DFT results

Compound & Space group & Case & Theory & Remark & Change of the net moment by a vacancy [μB] \\
\hline
orthorhombic Th5Pt2In4 & Pbam & neutral V_In center & r2SCAN & - & -0.03 \\
cubic ordered RhGa0.5Al0.5 & Fm-3m & neutral V_Ga center & r2SCAN & - & 0.00 \\
orthorhombic Cd2As2Te & P222_1 & neutral V_Cd center & r2SCAN & - & 0.00 \\
orthorhombic Y5AgZnBi & Fmmm & neutral V_Bi center & r2SCAN & - & 0.00 \\
Er8WMo7O24 & P-1 & neutral Mo vacancy & r2SCAN+U & 4f moments left out & 4 \\
CaNd2Os3Si9 & I4mm & neutral Nd vacancy & r2SCAN & 4f moments left out & 0.00 \\
tetragonal Ba3SiTeSe4 & I4/mcm & neutral V_Te center & r2SCAN & - & 0.88 \\
pyrochlore Sc2Ge2O7 & - & neutral V_O center & HSE06 & - & 0.00 \\
tetragonal Sr4GeS2 & I4_1/amd & neutral V_S center & r2SCAN & - & 0.00 \\
trigonal Sr14Ni7O27 & P321 & neutral V_O center & r2SCAN & - & 2 \\
rhombohedral Ba6SbO4(AsO4)3 & R3m & neutral V_O center & r2SCAN & - & 0.00 \\
TlY2Pa3O12 & P-3m1 & neutral O vacancy & r2SCAN & - & 0.00 \\